DFT results

r2SCAN gives GaY4N3 [P6_3/mmc] a cell parameter a of 3.483 Å and a cell parameter along the c axis of 26.19 Å.

r2SCAN0 gives ScAl3N4 [P-43m] an alloy formation enthalpy from the F-43m parent compounds AlN and ScN of 97.54 meV per atom.

LDA gives Al5Cr3V [Imm2] (remark: doubtful: the cells may differ in a second way, such as a distortion that only some of them made, so their differences needn't come from the stated change) a density of states within about 0.4 eV of the Fermi energy of 0.775 states/eV per atom.

rMS-RPBEl gives a (101)-oriented slab of Sn4AuIr (about 11 Å thick ({111} on the underlying cubic axes)) a WF of 4.1 eV.

HSE06 gives a (11-20)-oriented V2SiN2S2 surface [P-6m2] (6.0 Å film) (remark: doubtful) a calculated E_gap of 0.7 eV.

MS-B86bl predicts that Cd2ZnMg3Se3Te3 [Cm] has a directionally averaged hole effective mass (harmonic mean) of 0.280 m₀.

PBEsol gives a (001)-oriented BaAs2P surface [C2/m] (4.5 Å film) a conduction band minimum below the vacuum level of 2.0 eV.

HSE06 predicts that the neutral Mo(i) defect in Mo3TaS7Te [P3m1] (36-atom cell, from the pure elements) (remark: doubtful: it includes the strain energy of another functional's geometry) has an E_form of 2.7 eV.

DD-r2SCANH gives the Pt(Li) defect in ZrBa2Li2S5 [C2/m] (1 in 6) a calculated energy of the lowest unoccupied state relative to the highest occupied state of 1.478 eV, a net magnetic moment of the simulation cell (spin only) of 1 Bohr magnetons and a largest local spin magnetic moment μ_spin of 0.498 Bohr magnetons.

MS-PBEl predicts that the (100) surface of BaIr4In6 [I-42m] (10.5 Å film) has a density of states within about 0.2 eV of the Fermi energy of 0.678 states/eV per atom.

PET-OMat-S+D3(BJ) (machine-learned potential) predicts that Bi2ZnSrBa [Cmc2_1] has a mean atomic volume of 35 A^3/atom.

HSE06 gives Ir5ZrP [P4/mmm] a density of states within about 0.4 eV of the Fermi energy of 0.352 states/eV per atom.

LDA gives a (001)-oriented GaLa2N3 surface [C2/c] (11.9 Å film) (remark: doubtful: it includes the strain energy of another functional's geometry) a surface energy per unit area of 1.5 J/m².

r2SCAN predicts that TiTa2O6 [P4_2/mnm] has a cell parameter a of 4.780 Å and a cell parameter along the c axis of 9.101 Å.

MVS predicts that a (10-11)-oriented Rh6Ta7 surface [R-3m] (8.8 Å film) has a density of states within about 0.2 eV of the Fermi energy of 1.029 states/eV per atom.

PBEsol gives a (111)-oriented L12 Pd3Pu surface [Pm-3m] (4.7 Å film) a WF of 4.0 eV.